Computed values

When polar orthorhombic (Pca21) Hf0.25Zr0.75O2 with Ga on 6.25% of the cation sites and compensating vacancies on 1.56% of the O sites (stress-free cell, one SQS of composition Zr23Hf7Ga2O63, uniform +P to -P reversal, polar ↔ spacer layers) is calculated with r2SCAN+rVV10, the volume per cation site (at the transition state) is 33.67 Å³ and the calculated band gap (at the transition state) is 4.13 eV.
When rock salt AlN with Mg on 25% of the cation sites and V on 12.5% of the cation sites (stress-free, one quasi-random Al30Mg12V6N48 cell) is calculated with r2SCAN+rVV10, the volume per cation site is 17.49 Å³.
When wz-GaN:Be,Hf with 16.7% Be and 16.7% Hf as percentages of all cation sites (stress-free, single Ga32Be8Hf8N48 special quasirandom structure, lowest-barrier path found without constraints for polarization reversal in 48 formula units) is calculated with r2SCAN+rVV10, the volume per cation site (at the transition state) is 22.95 Å³, the c/a ratio (at the transition state) is 1.613 and the calculated band gap (at the transition state) is 2.34 eV.
When polar orthorhombic (Pca21) Hf0.5Zr0.5O2 with Ta on 12.5% of the cation sites and N on 6.25% of the anion sites (stress-free, one quasi-random Hf14Zr14Ta4O60N4 cell, lowest unconstrained path found for polarization reversal in 32 formula units) is calculated with r2SCAN+rVV10, the volume per cation site (at the transition state) is 33.00 Å³ and the calculated band gap (at the transition state) is 3.38 eV.
When HfO2 + 12.5 at.% Gd (cation basis), orthorhombic Pbca, antipolar, with 3.12% of O sites empty to balance the dopant charge (Hf28Gd4O62 SQS supercell, one configuration, matched to the polar phase's (001) plane at 0% biaxial strain, own lowest-energy orientation) is calculated with r2SCAN+rVV10, the volume per cation site is 34.02 Å³ and the mean in-plane stress (positive if tensile) is 0.7 GPa.
When ferroelectric Pca21-phase Hf0.5Zr0.5O2 with uncompensated V_O (1.56% of O sites) ((111) film, 0% biaxial strain, one Hf16Zr16O63 SQS, lowest-barrier unconstrained switching path found, 32 f.u.) is calculated with r2SCAN+rVV10, the volume per cation site (at the transition state) is 33.54 Å³ and the calculated band gap (at the transition state) is 1.65 eV.
We ran r2SCAN+rVV10 on polar orthorhombic (Pca21) Hf0.5Zr0.5O2 with Tb on 6.25% of the cation sites and compensating vacancies on 1.56% of the O sites (stress-free, one quasi-random Hf15Zr15Tb2O63 cell, uniform polarization reversal with the polar and spacer layers swapping roles) (remark: 4f levels left out) and found that its volume per cation site (at the transition state) is 33.91 Å³ and its calculated band gap (at the transition state) is 4.06 eV.
We ran r2SCAN+rVV10 on Ca/W co-substituted Pca2₁ HfO2 (Ca on 3.12% of cation sites, W on 3.12% of cation sites) (stress-free, single Hf30CaWO64 special quasirandom structure, lowest-barrier path found without constraints for polarization reversal in 32 formula units) and found that its volume per cation site (at the transition state) is 33.18 Å³ and its calculated band gap (at the transition state) is 3.22 eV.
When nitrogen-substituted ZrO2 in the antipolar orthorhombic Pbca structure (3.12% of anion sites substituted, compensating vacancies on 1.56% of oxygen sites) (Zr32O61N2 cell, energetically most favorable orientation of this phase when held to the polar phase's (001) plane at +2% equibiaxial strain) is calculated with r2SCAN+rVV10, the volume per cation site is 34.44 Å³ and the mean in-plane stress (positive if tensile) is 6.6 GPa.
We ran r2SCAN+rVV10 on wz-AlN:Zn,Zr with 8.33% Zn and 8.33% Zr as percentages of all cation sites ((0001) film, +2% biaxial strain, one Al40Zn4Zr4N48 SQS, lowest-barrier unconstrained switching path found, 48 f.u.) and found that its volume per cation site (at the transition state) is 22.32 Å³, its c/a ratio (at the transition state) is 1.532 and its calculated band gap (at the transition state) is 2.52 eV.
We ran r2SCAN+rVV10 on wurtzite AlN with Be on 4.17% of the cation sites and Ti on 4.17% of the cation sites (stress-free, one quasi-random Al44Be2Ti2N48 cell) and found that its volume per cation site is 20.68 Å³, its c/a ratio is 1.596 and its mean internal parameter u is 0.3822.
When layered hexagonal ZnO alloyed with Be (8.33% of the cation sublattice), flat layers imposed (wz (0001) in-plane lattice, ε_∥ = +1%, 1 SQS, Zn44Be4O48) is calculated with r2SCAN+rVV10, the volume per cation site is 21.49 Å³, the c/a ratio is 1.500 and the mean in-plane stress (positive if tensile) is -13.4 GPa.
When wz-AlN:B,Gd with 4.17% B and 4.17% Gd as percentages of all cation sites (stress-free, single Al44B2Gd2N48 special quasirandom structure, lowest-barrier path found without constraints for polarization reversal in 48 formula units) is calculated with r2SCAN+rVV10 (remark: 4f levels left out), the volume per cation site (at the transition state) is 21.34 Å³, the c/a ratio (at the transition state) is 1.597 and the calculated band gap (at the transition state) is 4.00 eV.
When polar orthorhombic (Pca21) Hf0.5Zr0.5O2 with Mg on 6.25% of the cation sites and compensating vacancies on 3.12% of the O sites ((111)-oriented film at +2% epitaxial strain, biaxial, one Hf15Zr15Mg2O62 special quasirandom structure, uniform switching through the Pbcm phase, oxygen ions passing through the cation planes) is calculated with r2SCAN+rVV10, the volume per cation site (at the transition state) is 33.78 Å³ and the calculated band gap (at the transition state) is 3.59 eV.
When wurtzite GaN containing 33.3 at.% lutetium relative to total cations ((0001) film, 0% biaxial strain, one Ga32Lu16N48 SQS, lowest-barrier unconstrained switching path found, 48 f.u.) is calculated with r2SCAN+rVV10, the volume per cation site (at the transition state) is 26.10 Å³, the c/a ratio (at the transition state) is 1.592 and the calculated band gap (at the transition state) is 2.09 eV.
We ran r2SCAN+rVV10 on wurtzite AlN with Mg on 8.33% of the cation sites and Ti on 8.33% of the cation sites ((0001) film at -2% biaxial strain, one quasi-random Al40Mg4Ti4N48 cell, uniform polarization reversal through the layered hexagonal structure) and found that its volume per cation site (at the transition state) is 18.60 Å³, its c/a ratio (at the transition state) is 1.465 and its calculated band gap (at the transition state) is 1.40 eV.
When Mg,Ta co-doped antipolar orthorhombic Pbca HfO2 with 3.12% Mg and 6.25% Ta on the cation sites (unstressed, disorder represented by a single Hf29Ta2MgO64 quasirandom cell) is calculated with r2SCAN+rVV10, the volume per cation site is 32.66 Å³.
When sphalerite-structure GaN:(Li,Hf) with 12.5 at.% Li and 25 at.% Hf relative to all cations (unstressed, disorder represented by a single Ga30Hf12Li6N48 quasirandom cell) is calculated with r2SCAN+rVV10, the volume per cation site is 24.56 Å³.
When wz-GaN:Be,Sn with 25% Be and 25% Sn as percentages of all cation sites (stress-free, single Ga24Be12Sn12N48 special quasirandom structure, lowest-barrier path found without constraints for polarization reversal in 48 formula units) is calculated with r2SCAN+rVV10, the volume per cation site (at the transition state) is 23.05 Å³, the c/a ratio (at the transition state) is 1.665 and the calculated band gap (at the transition state) is 0.86 eV.
When wurtzite GaN with Mg on 25% of the cation sites and Sn on 25% of the cation sites (stress-free, one quasi-random Ga24Mg12Sn12N48 cell, lowest unconstrained path found for polarization reversal in 48 formula units) is calculated with r2SCAN+rVV10, the volume per cation site (at the transition state) is 25.68 Å³, the c/a ratio (at the transition state) is 1.632 and the calculated band gap (at the transition state) is 0.78 eV.
We ran r2SCAN+rVV10 on wurtzite ZnO containing 8.33 at.% calcium relative to total cations (biaxially strained (+2%) (0001) film, single Zn44Ca4O48 SQS, coherent polarization reversal through the layered hexagonal phase) and found that its volume per cation site (at the transition state) is 22.64 Å³, its c/a ratio (at the transition state) is 1.408 and its calculated band gap (at the transition state) is 1.71 eV.
We ran r2SCAN+rVV10 on wurtzite GaN containing 8.33 at.% indium relative to total cations ((0001) film, +1% biaxial strain, one Ga44In4N48 SQS, lowest-barrier unconstrained switching path found, 48 f.u.) and found that its volume per cation site (at the transition state) is 24.00 Å³, its c/a ratio (at the transition state) is 1.632 and its calculated band gap (at the transition state) is 1.86 eV.
We ran r2SCAN+rVV10 on antipolar orthorhombic (Pbca) ZrO2 with Sc on 12.5% of the cation sites and compensating vacancies on 3.12% of the O sites (clamped to the polar phase's (111) plane at 0% biaxial strain, in its own lowest orientation, one quasi-random Zr28Sc4O62 cell) and found that its volume per cation site is 33.65 Å³ and its mean in-plane stress (positive if tensile) is 0.3 GPa.
We ran r2SCAN+rVV10 on polar orthorhombic (Pca21) ZrO2 with Mg on 6.25% of the cation sites and compensating vacancies on 3.12% of the O sites (0% biaxially strained (111) film, disorder represented by a single Zr30Mg2O62 SQS, concerted polarization flip, polar and spacer layers exchanging roles) and found that its volume per cation site (at the transition state) is 33.84 Å³ and its calculated band gap (at the transition state) is 4.13 eV.